Computed values

We ran GW (G₀W₀@PBE) on Li2TaNbO6 (R3) and found that its calculated VBM–CBM gap is 5.95 eV.
We ran LDA on In2AlGaTe4 (indium aluminum gallium telluride) (P3m1) and found that its calculated widest gap in the density of states around E_F is 0.485 eV and its calculated electronic gap between occupied and empty levels is 0.485 eV.
When the (11-20) surface of In4AlP3As2 (R3m) (4.2 Å film) is calculated with PBE, the EA is 3.59 eV.
When La4BiSb (I4mm) is calculated with SevenNet-0 (machine-learned potential), the atomic volume is 33.7 A^3/atom.